- wet-chemical step in which aqueous OH⁻ breaks the Si-Cl bond on post-halogen-etch silicon (modeled as the cluster Si(SiH$_{3}$)$_{3}$-Cl), 1 further explicit water, etchant at 1 mol/L, direct path with no adduct: LC-ωPBE-D3(BJ)/SMD//B3LYP-D4 (remark: this method missed its lab check; the change with temperature is unreliable; rough, as its top isn't a saddle; with so few waters the barrier may be far off) log10(k$_{Eyring}$/s⁻¹) per bond at 80 °C with 1 mol/L etchant 6.9